Calculated properties

An N atom (bonded to 2 C and Hf) of intact adsorbed Hf(NEtMe)4 on bare Ru(0001) surface (surface coverage 0.63 nm⁻²) was studied in RPBE ΔSCF on r²SCAN+rVV10 geometries (remark: not checked against measurements; the hole is probably overscreened in this small cell; a charge-transfer final state, so the main line may lie higher), where its core-level N 1s binding-energy shift (relative to N bonded to 2 C and Hf in gaseous Hf(NEtMe)4, after adding the adsorbate-free surface's work function) equals 0.05 eV. the gas-phase reaction Al(CH3CH(CH2)CH3)2Cl → AlH(CH3CH(CH2)CH3)Cl + CH3C(CH2)CH3 was studied in transition-state theory on r²SCAN-D4//PBE0-D3(BJ) with Lindemann falloff (remark: the same calculation in ωB97M-V missed its lab check on main-group rates; the saddle lies below the separated products), where its log10 of the rate constant in s⁻¹ at 300 °C in 100 Pa of N₂ equals 4.2. Within r²SCAN+rVV10, the reaction BCl3 → BCl2* + Cl* (dissociative adsorption) on pristine Rh(111) surface (surface supercell of 0.99 nm²) (remark: this method missed its lab check on barriers; r2SCAN+rVV10's magnetism here may be an artefact) is found to have a surface reaction barrier from the adsorbed reactant, E_act of 0.09 eV, an apparent activation energy (TS relative to the separated reactants) of -1.65 eV and a reverse barrier height E_b,rev of 0.82 eV. Within transition-state theory on r²SCAN+rVV10, the reaction [CH3O3S]* + Mo(CO)6 → [CH3O3S]Mo(CO)5* + CO at a full inhibitor layer of methanesulfonic acid (bound by MeSO3H → CH3SO3* + ½ H2; 6.1 per nm²), less one molecule per cell, on bare W(110) (1.48 nm² cell, gas at 10 Pa) (remark: not checked against measurements; with estimated vibrations) is found to have a lg(r_net / s⁻¹) per site, competing pathways excluded, T = 150 °C of -13.6, a lg(r_net / s⁻¹) per site, competing pathways excluded, T = 250 °C of -11.5 and a lg(r_net / s⁻¹) per site, competing pathways excluded, T = 350 °C of -10.0. MgO in Fm-3m (in shear on (110) along [001], other stresses relaxed) was studied in r2SCAN meta-GGA, where its τ_true at shear strain γ = 1.4% equals 2.23 GPa, its τ_true at shear strain γ = 3.5% equals 5.57 GPa, its τ_true at shear strain γ = 7% equals 11.1 GPa, its τ_true at shear strain γ = 10.5% equals 16.7 GPa, its τ_true at shear strain γ = 14% equals 22.1 GPa and its τ_true at shear strain γ = 17.5% equals 27.5 GPa. The reaction O-[C3H9Si]* + MoO2Cl2 → O-MoOCl2(O[C3H9Si])* at a full inhibitor layer of (dimethylamino)trimethylsilane (bound by SiMe3(NMe2) + H* → SiC3H9* + C2H7N; 2.7 per nm²), less one molecule per cell, on amorphous WO₃ with 4.1 OH/nm² (model of the native oxide on W) (surface cell area 1.46 nm², p = 10 Pa) was studied in transition-state theory on ωB97M-V//r²SCAN+rVV10 (remark: not checked against measurements; one patch of a glass that a learned potential made; with estimated vibrations), where its log k (base 10, k in s⁻¹) for the surface reaction from the adsorbed state at 400 °C equals -1.3. Within rev-vdW-DF2, adsorbed layer of P atoms on Al/Ir-terminated IrAl(110) (A = 1.02 nm²) (remark: not checked against measurements) is found to have a mean energy of formation per adsorbate from PH₃(g) and H₂(g) at 1.0 per nm² of -1.35 eV, a mean energy of formation per adsorbate from PH₃(g) and H₂(g) at 3.9 per nm² of -1.20 eV, a mean energy of formation per adsorbate from PH₃(g) and H₂(g) at 5.9 per nm² of -1.13 eV, a mean energy of formation per adsorbate from PH₃(g) and H₂(g) at 7.8 per nm² of -0.98 eV, a mean energy of formation per adsorbate from PH₃(g) and H₂(g) at 9.8 per nm² of -0.89 eV and a mean energy of formation per adsorbate from PH₃(g) and H₂(g) at 11.7 per nm² of -0.82 eV. Within PBE0-D3(BJ)/SMD//B3LYP-D4, the aqueous reaction H2O + Zn(OH)(OZn(OH)(H2O)2)(H2O)2 → Zn(OH)2(H2O)2 + Zn(OH)2(H2O)2 (undissociated molecules at 1 mol/L in pure water, no explicit solvent) (remark: checked against only a few measurements) is found to have a ΔG_rxn at 25 °C of 60.0 kJ mol⁻¹.